Formula; Symmetry; Case; Theory; Remark; Result
otherwise H-covered Si0.75Ge0.25(001)-2×1, strained to the lattice of Si (−1.0%); -; reaction Cl* + H* → HCl(g) (recombinative desorption) at the two atoms of one dimer (Ge-Cl and Ge-H), 2.36 nm² cell; ωB97M-V//r2SCAN+rVV10; "not checked against measurements; one random arrangement of the alloy"; "reaction energy (to the separated products) 2.26 eV; reaction energy (to the adsorbed products, before desorption) 1.93 eV; desorption energy of the gaseous product 0.33 eV"
polar orthorhombic (Pca21) ZrO2 with Mg on 9.38% of the cation sites and compensating vacancies on 4.69% of the O sites; -; stress-free, one quasi-random Zr29Mg3O61 cell, single domain, axis 1 the long one and 3 along the polarization as counted from fluorite; hybrid DFT (HSE06); "not checked against measurements; a more distorted form of the stress-free polar phase is lower"; "elastic constant C11 298 GPa; elastic constant C22 373 GPa; elastic constant C33 366 GPa; elastic constant C23 119 GPa; elastic constant C13 82 GPa; elastic constant C12 114 GPa"
the aqueous cleavage of the Si-O bond of Si(C2H5)(OH)2-OSiH3 (a cluster model of a low-k film or a silane's monolayer) by HF with H3O⁺; -; 3 further explicit waters, etchant at 1 mol/L, its parts already together, associative path; ωB97M-V/SMD//B3LYP-D4; this method missed its lab check; "gas-phase electronic part of the Gibbs energy barrier at 25 °C -58.8 kJ/mol; continuum solvation part of the Gibbs energy barrier at 25 °C 56.8 kJ/mol; zero-point part of the Gibbs energy barrier at 25 °C 7.6 kJ/mol; thermal enthalpy part of the Gibbs energy barrier at 25 °C -1.5 kJ/mol; entropic (-TΔS) part of the Gibbs energy barrier at 25 °C 59.2 kJ/mol"
Ca2Zn3Sn6; Cmcm; r2SCAN structure, axes c < a < b; DFT-PBEsol; -; "product ρλ of resistivity and mean free path (constant mean free path, along a) 27.1 ×10⁻¹⁶ Ω m²; product ρλ of resistivity and mean free path (constant mean free path, along b) 46.8 ×10⁻¹⁶ Ω m²; product ρλ of resistivity and mean free path (constant mean free path, along c) 26.1 ×10⁻¹⁶ Ω m²; product ρλ of resistivity and mean free path (constant mean free path, from the conductivity's mean over directions) 31.1 ×10⁻¹⁶ Ω m²"
B-Nb2O5; C2/c; Zr on Nb's site, with the pure elements as reservoirs; r2SCAN with HSE06 band edges; not checked against measurements; "formation energy with Fermi level in mid gap -0.62 eV; most stable charge with Fermi level in mid gap -1 e"
(Ca, Si)-codoped w-AlN with Ca on 16.7% and Si on 16.7% of cation sites; -; (0001) film at +3% biaxial strain, one quasi-random Al32Ca8Si8N48 cell; r2SCAN+rVV10; not checked against measurements; "static permittivity perpendicular to c (at fixed strain) 10.14; static permittivity along c (at fixed strain) 10.72"
6-layer MoSe2 nanosheet in an AbA-BcB-CaC-AbA-BcB-CaC arrangement; -; sites lettered from the bottom, anions in capitals; HSE06 on r2SCAN+rVV10 geometries; not checked against measurements; "valence band maximum relative to the vacuum above (at Γ) -5.498 eV; share of the valence band maximum on layer 1 from the bottom 0.00 %; share of the valence band maximum on layer 2 from the bottom 1 %; share of the valence band maximum on layer 3 from the bottom 9 %; share of the valence band maximum on layer 4 from the bottom 30 %; share of the valence band maximum on layer 5 from the bottom 45 %"
amorphous ternary oxide containing gallium and zinc in a mole ratio of 1 to 2; -; "Ga atom (with a share of the trapped electrons; neighbours O at 1.82, 1.89 and 1.89 Å; nearest metal Ga at 2.52 Å; 1.57 Å from the defect) at an O vacancy (charge 0; the missing O was bonded to 2 Ga and 1 Zn; nearest metals Ga at 1.5 Å, Ga at 1.6 Å, Zn at 2.0 Å, Zn at 2.7 Å and Zn at 3.6 Å)"; DFT (r2SCAN); "not checked against measurements; a learned potential made the glass; with the core hole its sign may differ"; "initial-state Ga 1s binding-energy shift (relative to its element's mean in the defect-free film) 0.12 eV; initial-state Ga 1s binding-energy shift (relative to the same atom without the defect) 0.36 eV"
tetragonal (P4mm) BaTiO3(001) sandwiched between SrO-terminated SrRuO3(001) electrodes under short-circuit conditions; -; 17 cation planes thick, ending in TiO2, at -0.6% biaxial strain, cubic perovskite SrRuO3 strained to fit the film, abrupt single-domain model; LDA on r2SCAN+rVV10 geometries; "the same calculation in r2SCAN+rVV10 missed its lab check; sensitive to spin; a band edge may be pinned at the Fermi level; includes any change in the interface's bonding"; change in the electron barrier on polarization switching (pointing away from the electrode minus toward it) 0.80 eV
amorphous SiO2 surface with an OH density of 4.1 nm⁻²; -; "reaction [C4H9O3P]H* + RuO4 → [C4H9O3P]ORuO2(OH)* at a full inhibitor layer of butylphosphonic acid (bound by BuPO3H2 + OH* → PC4H10O3* + H2O; 3.4 per nm²), less one molecule per cell,, 1.45 nm² cell, gas at 10 Pa"; transition-state theory on optB88-vdW//r2SCAN+rVV10; "not checked against measurements; one patch of a glass that a learned potential made; the slab has a lower form; with estimated vibrations"; "Arrhenius activation energy of the reaction from the adsorbed state (250 °C) 1.03 eV; log10 of the rate constant of the reaction from the adsorbed state in s⁻¹ (250 °C) 2.1; log10 of the reverse rate constant in s⁻¹ (250 °C) -1.9; log10 of the reaction probability per collision (250 °C) -6.9"
w-Al0.67Sc0.33N:Gd with Gd at 12.5% of cation sites; -; stress-free, one quasi-random Al26Sc16Gd6N48 cell, single domain; hybrid DFT (HSE06); not checked against measurements; "piezoelectric constant e33 2.61 C/m²; piezoelectric constant e31 -0.75 C/m²; piezoelectric constant e15 -0.25 C/m²; piezoelectric constant e31,f of a clamped film -2.50 C/m²"
gas-phase negative ion formation via e⁻ + TiH2Cl2 → TiHCl2 + H⁻; -; -; ωB97M-V//ωB97X-D3(BJ); not checked against measurements; thermochemical threshold energy at 0 K 1.36 eV
bare TiN(100) + 1.4 O/nm²; -; recoil ejection of O from the surface, kick along the outward normal to the O atom, which has 1 O-Ti bond to the surface and is outermost, 0.71 nm² cell at 0 K; DFT (r2SCAN); -; "length of its O-Ti bond to the surface (before the kick) 1.66 Å; Bader charge of the kicked O (before the kick) -0.95 e; mean Bader charge of the Ti bonded to it (before the kick) 1.94 e"
the reaction SiOC(CH3)(CHC(CH3)(O))* → acac* + Si* on Cu(111); -; acac: acetylacetonate; harmonic transition-state theory on optB88-vdW//rev-vdW-DF2; the same calculation in rev-vdW-DF2 missed its lab check on barriers; "log10 of the forward rate constant in s⁻¹ (200 °C) 4.9; log10 of the forward rate constant in s⁻¹ (300 °C) 6.3; log10 of the forward rate constant in s⁻¹ (400 °C) 7.2; log10 of the backward rate constant in s⁻¹ (300 °C, per site at unit coverages) 11.1"
dissociative electron capture by SnCl3(NSi2H6) in the gas phase giving SnCl3 + NSi2H6⁻; -; -; B2GP-PLYP-D3(BJ)//ωB97X-D3(BJ); not checked against measurements; thermochemical threshold energy at 0 K 0.51 eV
gaseous CH3NC(CH3)NCO; -; -; PBE0-D3(BJ); -; "C-H distance 1.09 Å; shortest C-N distance 1.210 Å; longest C-N distance 1.44 Å; C-C distance 1.49 Å; C-O distance 1.16 Å"
nonpolar o-phase (Pbcn) ZrO2 (010) film with 2 layers of metal ions and vacuum on both sides; -; indexed on a 5.0 × 5.6 × 5.2 Å cell, bare; r2SCAN+rVV10; not checked against measurements; energy of the crystal that it was cut from relative to the bulk monoclinic (P21/c) phase 142.5 meV per cation
InGaZnO4 (amorphous, low density, 4.75 g/cm³); -; O atom (neighbours Ga at 1.82 Å (which has 4 O), In at 2.19 Å (5 O), In at 2.22 Å (5 O)), defect-free, quenched sample 4, 1 eV broadening, energy scale calibrated to ZnO's measured peak; r2SCAN with half a core hole; "such values missed their lab check; a learned potential made the glass"; "onset of the O K-edge absorption (where the cross-section reaches 0.25 Mb) 531.61 eV; centroid of the O K-edge absorption (over 528 to 548 eV) 538.51 eV; peak energy of the O K-edge absorption (1st of 3 peaks) 533.6 eV; peak energy of the O K-edge absorption (2nd of 3 peaks) 535.6 eV; peak energy of the O K-edge absorption (3rd of 3 peaks) 542.7 eV"
O at the Σ11 (113)[1-10] symmetric tilt grain boundary in fcc Rh; -; interstitial, 8.35 solute atoms per nm²; DFT (r2SCAN); -; "shortest O-Rh distance 1.92 Å; Bader charge of the O solute -0.91 e; expansion normal to the boundary, relative to the clean one 0.53 Å"
gas-phase reaction Pd(PMe3)3 → Pd(PMe3)2 + PMe3; -; -; a collision-limit estimate on ωB97M(2)//PBE0-D3(BJ); not checked against measurements; "log10 of an upper bound on the high-pressure rate constant in s⁻¹ (200 °C) 8.0; log10 of an upper bound on the high-pressure rate constant in s⁻¹ (300 °C) 9.7; log10 of an upper bound on the high-pressure rate constant in s⁻¹ (400 °C) 11.0"
gaseous Sn(NHMe)(NEtMe); -; name: (ethylmethylamido)(methylamido)tin; r2SCAN-D4//ωB97X-D3(BJ); not checked against measurements; "vertical ionization energy 7.25 eV; adiabatic ionization energy 6.95 eV; adiabatic electron affinity 0.37 eV; anion vertical detachment energy 0.74 eV"
hydroxylated α-Al2O3(0001) surface with 15.3 bridging OH groups per nm²; -; "C atom (in C4H10AlO; bonded to 3 H and Al) of the adsorbed product of the step O-H* + AlMe2(OiPr) → O-AlMe(OiPr)* + CH4, coverage 0.73 per nm²"; r2SCAN ΔSCF on r2SCAN+rVV10 geometries; "its lab check passed, but had no case like this; the product may have lower forms"; core-level C 1s binding energy (from the vacuum level of the adsorbate-free surface, calibrated to one measured line) 287.44 eV
Ga-doped anatase TiO2 with 2 Ga substituting for Ti and 1 oxygen vacancy per 12 formula units; -; lowest arrangement found, stress-free, space group C2/m; DFT (LDA); not checked against measurements; calculated band gap 2.65 eV
first intermediate in the aqueous cleavage of the Si-H bond of SiHF2-H by HF2⁻; -; "3 further explicit waters, etchant at 1 mol/L, associative path; at this point: adduct"; ωB97M-V/SMD//B3LYP-D4; -; "Si-H Wiberg bond order (bond to the leaving group) 0.87; intrinsic atomic orbital charge on the central Si 1.48 e; intrinsic atomic orbital charge on the leaving H -0.22 e"
rutile TiO2 with 2 Nd for Ti and 1 O vacancy in 8 formula units; -; lowest arrangement found, stress-free, space group P1, the ideal rutile cell's axes a ≤ b, single domain at 0 K and fixed strain; DFT-PBEsol; "the same calculation in r2SCAN+rVV10 missed its lab check; the rutile cell is partly reconstructed; undoped rutile TiO2 comes out much too soft"; "lowest principal static permittivity 12.3; middle principal static permittivity 31.6; highest principal static permittivity 33.2"
BN; F-43m; substitutional Si impurity at the N site (SiN), charge +2, 3 unpaired electrons, no free-carrier scattering, 1e20 defects/cm³, 300 K, relaxation-time approximation; r2SCAN + T-matrix and Boltzmann transport; "this method missed its lab check on dopants that give free carriers; the defect's scattering is probably a little low; leaves out scattering by the defect's spin or reorientation"; "phonon frequency (below which 50% of the heat is carried) 6.4 THz; phonon mean free path (below which 50% of the heat is carried) 410 nm"
vapor-phase ligand metathesis of Al(CH3)2Cl with SiH2Cl2 giving Al(CH3)Cl2 and SiH2ClCH3; -; -; ωB97X-D3(BJ); -; "Al-C distance (reacting bond in the first reactant) 1.94 Å; Al-C Mayer bond order (reacting bond in the first reactant) 1.10; Hirshfeld charge on the Al in the first reactant 0.58 e; Si-Cl distance (reacting bond in the second reactant) 2.04 Å; Si-Cl Mayer bond order (reacting bond in the second reactant) 1.18; Hirshfeld charge on the Si in the second reactant 0.35 e"
cristobalite-like GeSe2; I-42d; P on Se's site; hybrid DFT (HSE06); not checked against measurements; "zero phonon line (electron capture at charge 0) 1.31 eV; relaxation energy (electron capture at charge 0) 0.29 eV; mean phonon energy (electron capture at charge 0) 31 meV; lower bound on the Huang Rhys factor (electron capture at charge 0) 9.5; classical barrier to nonradiative capture (electron capture at charge 0) 0.87 eV; emission peak if radiative (electron capture at charge 0) 1.01 eV"
a-InGaZnO (In:Ga:Zn = 2:1:2); -; O atom (bonded to 1 Ga and 3 Zn at 1.80 to 2.06 Å), defect-free, quenched sample 1; HSE06 on r2SCAN geometries; "such values missed their lab check; a learned potential made the glass; the sign means little, as η is near 1"; quadrupole coupling C_Q of ¹⁷O 2.72 MHz
rutile GeO2; P42/mnm; Y on Ge's site, charge -1, no free-carrier scattering, 1e20 defects/cm³, 300 K, relaxation-time approximation; r2SCAN + T-matrix and Boltzmann transport; "this method missed its lab check on dopants that give free carriers; the defect's scattering is probably a little low; rough, as an atom is too loosely held to be harmonic"; "phonon frequency (below which 50% of the heat is carried) 3.7 THz; phonon mean free path (below which 50% of the heat is carried) 70 nm"
ionizing collision of an electron with a free AlHF2 molecule producing AlF2 + H⁺ + 2e; -; -; PBE0-D3(BJ)//ωB97X-D3(BJ); not checked against measurements; thermochemical threshold energy at 0 K 17.07 eV
gas-phase ligand exchange Ir(acac)(CO)2 + Al(CH3)2Cl → IrCl(CO)2 + Al(acac)(CH3)2; -; acac: acetylacetonate; PW6B95-D3(BJ)//ωB97X-D3(BJ); not checked against measurements; reaction enthalpy at 298 K -12.0 kJ/mol